First-principles data

thermal ALD of Ru on Ru(0001) using RuF₅ followed by AlH₃(N(CH₃)₃), doses: 10 Pa for 2 s then 100 Pa for 10 s, with 5 s purges; a mean-field microkinetic model on rev-vdW-DF2 (worse than guessing on published processes) (remark: this model missed its lab check; some by-products' volatility is assumed; no growth of Ru, with solid AlF3 favoured; that may be false, as this functional puts deposition too far uphill; the co-reactant alone keeps depositing its own metal; a gap in growth may be false, as a full layer can jam in the model); net Ru atom uptake per ALD cycle at 200 °C 0.00 atoms/nm²